When thiospinel CuIr2S4 (space group Fd-3m) (-4.5% biaxial strain in the (001) plane, other dimensions held) is calculated with GGA-PBE, the E_strain is 64.94 meV per atom and the half-trace of the in-plane stress tensor (compression negative) is -14.54 GPa.
We ran PET-OMAD-S (machine-learned potential) on W and found that its bulk modulus K is 295 GPa. Experimentally, it has a bulk modulus of 314 GPa (at low temperature).